Ag<sub>2</sub>GaPd (No. 69) by GGA-PBEsol → transverse wave speed c<sub>T</sub> in a polycrystalline solid 1.677 km/s, elastic Debye temperature θ<sub>D</sub> 225.5 K
CuGa<sub>3</sub>P<sub>2</sub>S<sub>2</sub> (No. 115) by SG4 → mean atomic volume 19 Å³/atom
Nb<sub>2</sub>O<sub>12</sub>Sc<sub>5</sub> (No. 12), biaxially strained by -1% in the (100) plane by PET-MAD-S 1.6 (machine-learned potential) → lowest Γ-point phonon frequency excluding acoustic modes (imaginary reported as negative) 104.8 cm^-1
Se (Cmcm) by vdW-DF3-opt1 (remark: without LO-TO splitting) → maximum zone-center phonon frequency (no LO-TO splitting) 373 cm^-1; vs expt.: Se (trigonal, P3121): highest zone-centre phonon 237 cm⁻¹ (A1 Raman)
HfPtRuSb<sub>2</sub>Ti (No. 9) by BEEF-vdW → theoretical band gap 0.9 eV
Tl2PdHgCl6 (C2/m) by PET-MAD-S 1.6 (machine-learned potential) → lowest Γ-point phonon frequency excluding acoustic modes (imaginary reported as negative) 30.88 cm^-1
Cd<sub>3</sub>MgSe<sub>6</sub>Zn<sub>2</sub> (No. 156), +2.4% (11-20) biaxial strain, out-of-plane dimension fixed by PET-OMat-S (machine-learned potential) → total energy per atom referenced to zero strain 10.13 meV per atom, average in-plane stress (tensile positive) 2.348 GPa
Se<sub>2</sub>Te (No. 5), [010] axis strained uniaxially by -1% by HSE06+D3 → theoretical direct band gap 1.782 eV, total energy per atom referenced to zero strain 0.143 meV per atom, σ<sub>uniaxial</sub> (tensile > 0) -0.132 GPa
BaO<sub>4</sub>Sr<sub>3</sub> (No. 221), biaxially strained by -1% in the (001) plane by HISS → lowest Γ-point phonon frequency excluding acoustic modes (imaginary reported as negative) 85.81 cm^-1
Ba<sub>2</sub>N<sub>4</sub>SnZr (No. 82) by GGA-PBEsol → hole effective mass (harmonic mean over directions) 0.952 m₀, Hill shear modulus 26.92 GPa, Young's modulus (Voigt–Reuss–Hill average) 72.76 GPa, c<sub>11</sub> 178.3 GPa, c<sub>12</sub> 67.93 GPa
InLuZn (No. 189) by HISS → theoretical band gap 0.0 eV
Bi<sub>2</sub>SSb<sub>2</sub>SeTe<sub>4</sub> (No. 8), [001] axis strained uniaxially by +2% by r2SCAN+D3(BJ) (remark: without LO-TO splitting) → maximum zone-center phonon frequency (no LO-TO splitting) 216 cm^-1
WMoAl2 (Cmmm) by DFT-LDA → mean atomic volume 15 Å³/atom
Al<sub>4</sub>Cu<sub>2</sub>IrNi (No. 47) by HSE → theoretical band gap 0.0 eV
Hf4S3Se3Te2 (P3m1) by rVV10 → DOS within ~0.4 eV of E<sub>F</sub> 0.249 states/eV per atom
Na<sub>2</sub>PS<sub>4</sub>Tl (No. 121) by GGA-PBEsol (remark: without LO-TO splitting) → maximum zone-center phonon frequency (no LO-TO splitting) 525 cm^-1